DFT results

tetragonal SrPbHfNbO6 (space group P4/nmm) by r2SCAN => mean density of states in a window of roughly ±0.4 eV centred on EF 0.356 states/eV per atom